Calculated properties

Q: What does r²SCAN+rVV10 give for 3R-WSe₂?
A: The mass density is 9.13 g cm⁻³, the formation energy with respect to competing phases is -612 meV per atom and the cohesive energy is 5.21 eV/atom.
When WSe2 (P63/mmc) is measured, the density is 9.2 g/cm³ and the cohesive energy is 5.13 eV per atom (heats of formation).

Q: What does DFT (r2SCAN) give for Ca₂Ge₃O₈ (R3̄m)?
A: The mass density is 4.66 g cm⁻³, the formation energy with respect to competing phases is 68 meV per atom and the cohesive energy is 5.28 eV/atom.